Calculated properties

Sr2RuTaO6 [P4/mmm, #123]; GGA-PBEsol; cell volume per atom 13 Å³ per atom
Co3In6Al4 [P63/mmc, #194]; GGA-PBE; a 8.016 Å; length of lattice vector c 8.242 Å
Hf3GeO8 [Pmm2, #25]; GGA-PBEsol; volumetric mass density 9.510 g/cc; a 3.485 Å; cell parameter along the b axis 7.028 Å; length of lattice vector c 5.247 Å; mean distance between the germanium site and the 4 closest atoms 1.891 Å
Fe2AsBr [R-3m, #166]; GGA-PBEsol (remark: doubtful); volumetric mass density 6.470 g/cc; mean nearest-neighbour (NN) spacing 2.474 Å; a 3.752 Å; mean distance between the arsenic site and the 6 closest atoms 2.324 Å
CdZnSeTe [P3m1], +2.25% biaxial strain in the (11-20) plane; PBE+D3(BJ); calculated minimum direct band gap 0.488 eV
BaFe9As2P3 [P63/mmc]; GGA-PBE; largest local magnetic moment (spin contribution) 1.650 Bohr magnetons
CsCaMnF6 [Imma]; PBE+U; net spin moment 0.0 μB per atom
WCrRu2N4 [P3m1]; AM05 (remark: not the ground state); calculated band gap 0.0 eV
Au5Bi [R32, #155], under uniaxial strain of -0.8% in the [1-100] direction; LDA; D(E) averaged from about 0.2 eV below to about 0.2 eV above E_F 0.259 states/eV per atom
Rb2NaSbCl6 [Fm-3m, #225]; r²SCAN; m_h* (harmonic average over directions) 2.195 m₀
rhombohedral barium titanium oxide, (0001) plane strained biaxially by +1%; GGA-PBE; total (electronic + ionic) dielectric constant 30 [measured: unstrained BaTiO3 (trigonal, R3m): static permittivity 500 (173 to 203 K, approximate, below 1e8 Hz)]
Hg3P2 [Pn-3m]; PBE+D3; D(E) averaged from about 0.2 eV below to about 0.2 eV above E_F 0.387 states/eV per atom